We ran r²SCAN+rVV10 on Na3SiTe3 (space group P21/c) and found that its ρ is 3.75 g/cm³, its E_compound − E_competing phases is 4 meV/atom and its crystal binding energy relative to isolated atoms is 3.05 eV/atom. Experimentally, Na3SiTe3 (P21/c) has a density of 3.7 g/cm³ (K6Sn2Te6 type, direct density measurement).

When Mg6ScHf5N12 (space group F222) is calculated with DFT-r2SCAN, the ρ is 7.79 g/cm³ and the E_compound − E_competing phases is 37 meV/atom.

We ran r²SCAN+U on Li3Mg5Ti14Si2O32 (space group P1) and found that its ρ is 3.79 g/cm³ and its E_compound − E_competing phases is 35 meV/atom.

When Zn2GeO4 (zinc germanate) (space group I-42d) (no spin) is calculated with r²SCAN+rVV10, the ρ is 5.33 g/cm³ and the crystal binding energy relative to isolated atoms is 4.46 eV/atom. In experiments on Zn2GeO4 (hexagonal, R-3), the density is 4.82 g/cm³.

When HfH2TeO6 (space group P1) is calculated with r²SCAN+D4, the ρ is 5.75 g/cm³ and the E_compound − E_competing phases is 32 meV/atom.

We ran r²SCAN+rVV10 on La4Re6O19 (space group I23) and found that its ρ is 8.97 g/cm³, its E_compound − E_competing phases is -8 meV/atom, its crystal binding energy relative to isolated atoms is 6.62 eV/atom and its density of states at the Fermi energy is 0.09 per eV per atom.

We ran DFT-r2SCAN on CoNi5Ge3 (space group P63/mcm) and found that its ρ is 9.12 g/cm³, its E_compound − E_competing phases is 39 meV/atom, its crystal binding energy relative to isolated atoms is 4.60 eV/atom and its density of states at the Fermi energy is 0.47 per eV per atom.

When ZnGa6ON6 (space group P63) is calculated with DFT-r2SCAN, the ρ is 6.04 g/cm³, the E_compound − E_competing phases is 22 meV/atom and the crystal binding energy relative to isolated atoms is 4.35 eV/atom.

When LiGeSi3As4 (space group Cm) is calculated with r²SCAN+rVV10, the ρ is 3.52 g/cm³, the E_compound − E_competing phases is 28 meV/atom and the crystal binding energy relative to isolated atoms is 3.79 eV/atom.

We ran DFT-r2SCAN on K2BeSiH6 (space group P3m1) and found that its ρ is 1.22 g/cm³, its E_compound − E_competing phases is 49 meV/atom and its crystal binding energy relative to isolated atoms is 2.64 eV/atom.

When Ti2TaW2C5 (space group P6_3/mmc) is calculated with DFT-r2SCAN, the ρ is 11.28 g/cm³, the E_compound − E_competing phases is 21 meV/atom, the crystal binding energy relative to isolated atoms is 7.75 eV/atom and the density of states at the Fermi energy is 0.27 per eV per atom.

We ran r²SCAN+rVV10 on Ba4Ti2O7(O2) (space group Pmma) and found that its ρ is 5.98 g/cm³, its E_compound − E_competing phases is 14 meV/atom and its crystal binding energy relative to isolated atoms is 6.11 eV/atom.

When Nd2CuO4-type La2PdO4 is calculated with DFT-r2SCAN, the ρ is 7.16 g/cm³, the crystal binding energy relative to isolated atoms is 6.15 eV/atom and the density of states at the Fermi energy is 0.388 per eV per atom. In experiments on it, the density is 7.177 g/cm³ (powder, X-ray).

When Sr3Nb6F20 (space group P-3m1) is calculated with DFT-r2SCAN, the ρ is 4.27 g/cm³, the E_compound − E_competing phases is 51 meV/atom and the crystal binding energy relative to isolated atoms is 5.43 eV/atom.

When Zr32N43 (space group C2/m) is calculated with DFT-r2SCAN, the ρ is 5.72 g/cm³, the E_compound − E_competing phases is 37 meV/atom, the crystal binding energy relative to isolated atoms is 6.94 eV/atom and the density of states at the Fermi energy is 0.11 per eV per atom.

When CaMgO2 (calcium magnesium oxide) (space group Pmmn) is calculated with DFT-r2SCAN, the ρ is 3.46 g/cm³, the E_compound − E_competing phases is 95 meV/atom and the crystal binding energy relative to isolated atoms is 5.37 eV/atom.